Simulation summary

formula  system  functional  remark  result
ZrO2(-111) (monoclinic, clean surface)  C atom (in C5HF6O2; bonded to O and 2 C; one of 2 alike) of reacted hexafluoroacetylacetone (enol) (split into C5HF6O2 (on Zr) and H (on O)), areal coverage of 0.75 per square nanometer  PBEsol ΔSCF on r2SCAN+rVV10 geometries  its lab check passed, but had no case like this; other products may be lower; less sure, as electrons probably drifted into a level that the hole pulls down  C 1s core-level binding energy (CLBE, from the surface's pre-adsorption vacuum level, aligned to one measured peak) 292.80 eV
freestanding HfO2 membrane with (111) faces and 5 cation layers, derived from the polar oIII polymorph (Pca2_1)  polarization along c, per 45 Å² cell: 4 H2O on each side, 1 H⁺ removed from the positive side and added to the negative side  r2SCAN+rVV10  not checked against measurements  mean cation Bader charge QB in cation layer 1 from the positively polarised surface 2.66 e; mean cation Bader charge QB in cation layer 2 from the positively polarised surface 2.66 e; mean cation Bader charge QB in cation layer 3 from the positively polarised surface 2.66 e; mean cation Bader charge QB in cation layer 4 from the positively polarised surface 2.66 e; mean cation Bader charge QB in cation layer 5 from the positively polarised surface 2.66 e
Al centre with 3 N(CH3)2 groups adsorbed at the Al/Ir-terminated (110) face of IrAl  -  detailed balance with unit sticking on rev-vdW-DF2  this method missed its lab check on binding energies  desorption rate constant at 200 °C, log10(k/s⁻¹) -11.6; desorption rate constant at 300 °C, log10(k/s⁻¹) -6.3; desorption rate constant at 400 °C, log10(k/s⁻¹) -2.5
TaN(111) (B1, Ta-terminated)/Rh(111) (A1) heterojunction  listed bottom to top, common cell with 3:4 surface unit cells, peak strain 0.1%, successive crystals' close-packed directions rotated 30°  PBEsol+SOC + Landauer transport  the same calculation in r2SCAN missed its lab check on sharp joins of pure metals; an idealized interface  ASR (area-specific resistance) 0.981 fΩ m²; mean probability of reflection for electrons arriving from the underlying TaN 58.7 %; mean electron reflection probability for incidence from the upper Rh 69.6 %; Landauer conductance per unit cross-sectional area 0.6542 ×10¹⁵ S/m²